Simulation summary

1. Li2HgCl4 (Imma, #74): r2SCAN+rVV10, averaged at 300 K avg. m_h* 1.55 m_0